Q: What does r2SCAN+rVV10 give for C8H8ClNO (Cc)?
A: The first-neighbor distance r(H–N) is 1.03 Å, the first-neighbor distance r(C–H) is 1.08 Å, the first-neighbor distance r(C–O) is 1.23 Å, the closest C–C contact distance is 1.39 Å and the first-neighbor distance r(C–Cl) is 1.78 Å.

Q: What does r2SCAN+U give for CoAcNaO4 (P21/m)?
A: The electron mass 3° off the a-axis is 9.1 m_0.

Q: What does DFT-r2SCAN give for ZrSiAs2 (Pm)?
A: The lightness (L*) is 78, the CIELAB a* is -3, the b* coordinate in CIELAB colour space is 2 and the C*ab is 4.

Task: estimate the DFT-r2SCAN result for SnLi2Rb2O4 (C2/m).
Answer: formation energy -1.8 eV atom⁻¹

Task: estimate the DFT-r2SCAN result for Zr2GeAs3 (P-4m2).
Answer: D(EF) 0.30 per eV per atom

Task: estimate the DFT-r2SCAN result for Al3Ga2SrBa2 (P63/mmc).
Answer: number of electrons in occupied 3p states per Al atom 2.4 and Al 3p-band center vs. EF (occupied states) -2.49 eV

Task: estimate the r2SCAN+rVV10 result for C8H8Cu3I3N6S (P-1).
Answer: a-axis hole effective mass 2.6 m_0

Q: What does DFT-r2SCAN give for NpCa2K3O6 (C2/m)?
A: The electron effective mass for density of states calculations is 7.7 m_0, the effective conduction band density of states (300 K) is 5.3e+20 per cm³, the E(next same-spin CB) − E(lowest CB) is 0.01 eV, the separation between the spin-up and spin-down conduction band minima is 0.49 eV, the effective mass of a hole (m*h) is 30 m_0 and the valence band DOS mass is 12 m_0.